| Compound | Space group | Functional | Remark | Result |
|---|---|---|---|---|
| HfSn(BO3)2 | R-3 | r²SCAN | - | stiffness matrix element C15 -8.0 GPa |
| Ba5SrMg6 | Immm | r²SCAN | - | stiffness matrix element C11 37.4 GPa; stiffness matrix element C12 13.5 GPa; stiffness matrix element C13 1.0 GPa; stiffness matrix element C22 24.9 GPa; stiffness matrix element C23 13.4 GPa; stiffness matrix element C33 37.0 GPa |
| TiNb4C4 | I4/m | r²SCAN | - | stiffness matrix element C11 427 GPa; stiffness matrix element C12 117 GPa; stiffness matrix element C13 124 GPa; stiffness matrix element C33 519 GPa; stiffness matrix element C44 132 GPa; stiffness matrix element C66 170 GPa |
| Mn2TiTe6 | C2/m | r2SCAN+rVV10 | - | stiffness matrix element C11 38.9 GPa; stiffness matrix element C12 16.9 GPa; stiffness matrix element C13 26.0 GPa; stiffness matrix element C22 68.8 GPa; stiffness matrix element C23 17.1 GPa; stiffness matrix element C33 45.4 GPa |
| Sn3SbAs2 | Fmm2 | r2SCAN+rVV10 | - | stiffness matrix element C11 152 GPa; stiffness matrix element C12 35.8 GPa; stiffness matrix element C13 24.6 GPa; stiffness matrix element C22 156 GPa; stiffness matrix element C23 27.2 GPa; stiffness matrix element C33 65.3 GPa |
| Ge3As2P | C2/m | r2SCAN+rVV10 | - | stiffness matrix element C46 15.7 GPa |
| AlTaO4 | Cmmm | r²SCAN | - | stiffness matrix element C11 647 GPa; stiffness matrix element C12 36.4 GPa; stiffness matrix element C13 90.5 GPa; stiffness matrix element C22 360 GPa; stiffness matrix element C23 195 GPa; stiffness matrix element C33 552 GPa |
| CaBiGa2O6 | R3 | r²SCAN | - | stiffness matrix element C15 -7.2 GPa |
| V2P4S13 | P-1 | r2SCAN+rVV10 | - | stiffness matrix element C44 13.1 GPa; stiffness matrix element C55 15.4 GPa; stiffness matrix element C66 13.9 GPa; stiffness matrix element C14 -0.6 GPa; stiffness matrix element C15 10.4 GPa; stiffness matrix element C16 -1.4 GPa |
| Ti5NiZn4 | P4/mmm | r²SCAN | - | stiffness matrix element C11 187 GPa; stiffness matrix element C12 60.4 GPa; stiffness matrix element C13 108 GPa; stiffness matrix element C33 159 GPa; stiffness matrix element C44 101 GPa; stiffness matrix element C66 46.7 GPa |
| Ca2InSnN | P4/mmm | r²SCAN | - | stiffness matrix element C11 132 GPa; stiffness matrix element C12 19.3 GPa; stiffness matrix element C13 45.7 GPa; stiffness matrix element C33 97.4 GPa; stiffness matrix element C44 53.9 GPa; stiffness matrix element C66 40.6 GPa |
| CuPS3 | C2/m | r²SCAN | elastically unstable | stiffness matrix element C46 -4.1 GPa |